antipolar orthorhombic HfO2 (space group Pbca) with an anion-site N fraction of 3.12% and a compensating O-site vacancy fraction of 1.56% (pseudomorphic to the polar phase's (111) plane biaxially strained by -2%, adopting its own minimum-energy orientation, Hf32O61N2 cell) was studied in r2SCAN+rVV10, where its average volume per cation equals 32.33 Å^3 and its mean biaxial stress (tension positive) equals -8.3 GPa.

The N_O-N_O complex in hexagonal lanthanum(III) oxide (charge +1, spin 1/2, on the O site with 6 La at a mean 2.73 Å and the O site with 4 La at a mean 2.39 Å, about Cs symmetry, nucleus: La with 6 O at 2.33 to 2.86 Å and 2 N at 2.50 to 2.94 Å, 2.94 Å from the atom with the most spin) was studied in DD-PBE0 on HSE06 geometries (remark: this charge is never the stable one; the isotropic part lacks core polarization), where its isotropic HFCC for lanthanum-139 equals 21.2 MHz and its axial component T of the ¹³⁹La A-tensor (A∥ = a_iso + 2T) equals 14.8 MHz.